r2SCAN+rVV10 with HSE06 band edges predicts that P-3m1 Mg3Sb2(0001) on C2/c VS4(11-1) has a hole barrier from Mg3Sb2 into VS4 of 1.32 eV and an electron barrier from VS4 into Mg3Sb2 of 0.28 eV.
r2SCAN+rVV10 gives bcc chromium (110)/orthorhombic magnesium heptaboride (010) a shortest film–substrate distance of 2.42 angstrom and an interfacial dipole energy of 1.36 eV.
r2SCAN+rVV10 predicts that orthorhombic copper germanium telluride (010)/orthorhombic barium titanate (100) (remark: this method failed a lab check: work of separation) has an interface separation energy of 0.43 J m⁻².
r2SCAN+rVV10 with HSE06 band edges gives the titanium carbide (100)–1L molybdenum disulfide interface (remark: this method failed a lab check: a barrier's change between two contacts, against spectra) a Schottky barrier Φ_n of 0.502 eV and a Schottky barrier Φ_p of 1.575 eV.
r2SCAN with HSE06 band edges predicts that TaIr on InGaP2(001) (remark: this method failed its lab check) has a Schottky barrier Φ_n of 0.64 eV and a Schottky barrier Φ_p of 1.09 eV.
r2SCAN+rVV10 predicts that orthorhombic strontium stannate (010)/tetragonal lead chlorofluoride (001) has an interface separation energy of 0.82 J m⁻², a shortest film–substrate distance of 2.49 angstrom and an interfacial dipole energy of -2.09 eV.
r2SCAN+rVV10 gives D03 LaMg3 (100)/orthorhombic GeAsSe (001) a shortest film–substrate distance of 2.63 angstrom and an interfacial dipole energy of -1.89 eV.
r2SCAN+rVV10 predicts that cubic ZrRh3 (110)/zinc-blende beryllium telluride (110) (remark: this method failed a lab check: work of separation) has an interface separation energy of 2.56 J m⁻².
HSE06 predicts that the interface of GaAs on Ge(001) has a hole barrier from GaAs into Ge of -0.80 eV and an electron barrier from Ge into GaAs of -0.23 eV.
r²SCAN gives crystalline Hf3AlC4 in contact with a-ZrO2, with 4.5 O/nm² at the interface (remark: a learned potential made the glass) a vacuum work function of the separated metal slab of 4.981 eV.
HSE06+SOC gives Hg0.3125Mg0.6875Se0.8125Te0.1875/In0.25Al0.75Sb on GaSb(110) (remark: this method failed a lab check: barrier for electrons) an electron barrier from Hg0.3125Mg0.6875Se0.8125Te0.1875 into In0.25Al0.75Sb of 0.751 eV.
r2SCAN+rVV10 with HSE06 band edges gives hexagonal molybdenum diselenide (0001) with a hexagonal BaAgP (0001) overlayer a hole barrier from BaAgP into MoSe2 of 1.02 eV and an electron barrier from MoSe2 into BaAgP of 0.36 eV.
r2SCAN+rVV10 predicts that fcc cobalt (110)/orthorhombic La3TaO7 (110) (remark: this method failed a lab check: work of separation) has an interface separation energy of 1.72 J m⁻².
r2SCAN+rVV10 with HSE06 band edges predicts that hexagonal SrCuAs (10-12) with a tetragonal copper indium diselenide (110) overlayer has a hole barrier from CuInSe2 into SrCuAs of -0.89 eV and an electron barrier from SrCuAs into CuInSe2 of -0.68 eV.
r2SCAN+rVV10 with HSE06 band edges gives cuprite cuprous oxide (110) with a cubic TiPtSn (110) overlayer a hole barrier from TiPtSn into Cu2O of 0.83 eV and an electron barrier from Cu2O into TiPtSn of 0.08 eV.
r2SCAN+rVV10 predicts that Ru(0001) on SnO2(101) (rutile structure) (remark: this method failed a lab check: a work of adhesion's change between two substrates) has a work of interfacial separation per unit area of 2.44 J m⁻², a W_adh (upper limit 2 × metal surface energy) of 2.44 J m⁻² and an equilibrium contact angle of 104 °.
r²SCAN gives the tungsten diphosphide–silicon (111) interface a γ_int of 1.38 J m⁻².
r2SCAN with HSE06 band edges gives crystalline MoNb in contact with a-HfO2 (remark: a learned potential made the glass; doubtful) a Schottky barrier Φ_p of 3.911 eV.
r2SCAN+rVV10 with HSE06 band edges predicts that Fm-3m K2SiF6(110) on Immm CsS(011) has a hole barrier from K2SiF6 into CsS of -6.43 eV and an electron barrier from CsS into K2SiF6 of 1.06 eV.
r2SCAN+rVV10 with HSE06 band edges predicts that I4/mcm Mo5Si3(110) on P-4m2 AlInP2(112) [zincblende (110)] (remark: this method failed a lab check: a barrier's change between two metals on one substrate) has a Schottky barrier Φ_n of 1.18 eV and a Schottky barrier Φ_p of 1.01 eV.
r2SCAN+rVV10 with HSE06 band edges gives cubic strontium oxide (100) with a rhombohedral Ba2NF (10-14) overlayer a hole barrier from Ba2NF into SrO of 2.14 eV and an electron barrier from SrO into Ba2NF of -0.79 eV.
r²SCAN gives Al_Si substitutional impurity at the Er3Si5(0001)∥Si(111) interface (0.65×10¹⁴ per cm²) (remark: an idealized interface; this method failed its lab check) a ΔΦ_Bn (doped − undoped) of 0.11 eV.
r2SCAN+rVV10 predicts that tetragonal lanthanum oxyfluoride (001)/orthorhombic SRO (010) (remark: this method missed its lab check) has a static ε_zz of the film (z along the normal) of 10.7.
r2SCAN+rVV10 predicts that lead (111) deposited on lanthanum aluminate (10−10) (rhombohedral perovskite structure) (remark: this method failed a lab check: a work of adhesion's change between two substrates) has a work of interfacial separation per unit area of 0.52 J m⁻², a W_adh (upper limit 2 × metal surface energy) of 0.52 J m⁻² and an equilibrium contact angle of 83 °.
r2SCAN+rVV10 predicts that cubic scandium fluoride (110)/trigonal silicon nitride (10-10) has an interface separation energy of 2.68 J m⁻², a shortest film–substrate distance of 1.65 angstrom and an interfacial dipole energy of 0.59 eV.
r2SCAN+rVV10 predicts that tantalum (110) deposited on titanium disilicide (010) (C54 structure) has an interface distance d_int of 1.82 angstrom.
r2SCAN+rVV10 predicts that cubic zinc gallate (100)/cubic ruthenium aluminide (100) (remark: an idealized interface; this method failed its lab check) has a relaxed-ion A/C of the interface of -0.9 m²/F and an interface contribution to EOT (relaxed ions) of -0.3 angstrom.
r2SCAN+rVV10 gives Pm-3m TiRu(100) on I4/mmm SnF4(001) (remark: this method failed a lab check: work of separation) an interface separation energy of 0.83 J m⁻².
r2SCAN with HSE06 band edges predicts that the platinum silicide–silicon (110) interface, with Au segregation (remark: this method failed its lab check) has a Schottky barrier Φ_n of 0.74 eV and a Schottky barrier Φ_p of 0.38 eV.
r2SCAN with hybrid band edges predicts that a-Al2O3 on a Ge7Sn (001) substrate (remark: a learned potential made the glass; this method failed its lab check) has a valence-edge offset (hole barrier) of 3.86 eV and an IPE barrier Φ_e of 3.25 eV.
r2SCAN+rVV10 with HSE06 band edges predicts that F-43m CdS(110) on R-3m KPrS2(10-14) (remark: 4f levels left out) has a hole barrier from CdS into KPrS2 of 0.49 eV and an electron barrier from KPrS2 into CdS of -0.47 eV.
HSE06+SOC gives Ge/Si0.21875Ge0.71875Sn0.0625 on Ge(110) an electron barrier from Ge into Si0.21875Ge0.71875Sn0.0625 of 0.055 eV, a hole barrier from Ge into Si0.21875Ge0.71875Sn0.0625 of 0.087 eV, a calculated energy gap of Ge of 0.716 eV and a calculated energy gap of Si0.21875Ge0.71875Sn0.0625 of 0.858 eV.